crystal, system, method, remark, "mean ICOHP per intact Si–Si back bond in the modified surface, surface Si carrying 1 added H [eV]"
clean p(2×2)-reconstructed Si(100) surface with asymmetric (buckled) dimers after uptake of 6.8 HBr/nm², 1.18 nm² cell, r²SCAN+rVV10, "a rebuilt layer, which a real surface needn't reach; from a provisional projection", -5.45